Calculated properties

## Sb2Se2Te (space group R3m), nanosheet, 2 layers
HSE06 results
remark: doubtful
CBM depth below vacuum: 5.11 eV

## GaAlAsSb (space group R3m), (11-20) surface, 4.2 Å film
r²SCAN results
CBM depth below vacuum: 3.64 eV

## tantalum pentoxide (space group Cmmm), (010) face, 6.5 Å film
r²SCAN results
CBM depth below vacuum: 3.49 eV
measured: Ta2O5 (phase not stated): electron affinity 3.2 eV

## SnGe2SeTe2 (space group P3m1), (11-20) face, 4.2 Å film
PBEsol results
CBM depth below vacuum: 3.99 eV